SrAu₃Ga₄ in P4/mmm; the Boltzmann equation for a metal (on r²SCAN's electron-phonon coupling, with PBEsol's spin-orbit correction); electron mean free path at 300 K: 6.78 nm; ρph(300 K) from r2SCAN with any SOC correction: 21.15 micro-ohm cm; r2SCAN resistivity of a square wire of width 8 nm at 300 K, including any spin-orbit correction: 27.4 micro-ohm cm; electron transport relaxation time τtr at 300 K (Drude model, r2SCAN, incl. any SOC correction): 7.2 fs; resistivity anisotropy ρ_max/ρ_min (r2SCAN, with any spin-orbit correction): 2.60; electrical resistivity due to phonon scattering at 300 K in the direction of highest conductivity (r²SCAN plus any spin-orbit coupling correction): 16.81 micro-ohm cm
Mo₃Si₄ in I4/mmm; phonons alone in PBEsol, at 300 K; electron mean free path at 300 K: 11.1 nm
ZrNbTc in I4mm; phonons alone in PBEsol, at 300 K; electron mean free path at 300 K: 10.0 nm
Sc₄TaN₅ in Immm; phonons alone in PBEsol, at 300 K; electron mean free path at 300 K: 6.7 nm
MgZrAg in P4/nmm; phonons alone in r²SCAN, at 300 K; electron mean free path at 300 K: 17.2 nm; ρph(300 K) from r2SCAN with any SOC correction: 10.41 micro-ohm cm
Nb₃Cu in P4/nmm; phonons alone in r²SCAN, at 300 K; electron mean free path at 300 K: 3.9 nm; ρph(300 K): 25.19 micro-ohm cm
Sc3Mg2Pd3 in P63/mcm; phonons alone in r²SCAN, at 300 K; electron mean free path at 300 K: 2.7 nm; ρph(300 K): 72.24 micro-ohm cm
YAgBi₂ in P4/nmm; phonons alone in r²SCAN, at 300 K; electron mean free path at 300 K: 10.2 nm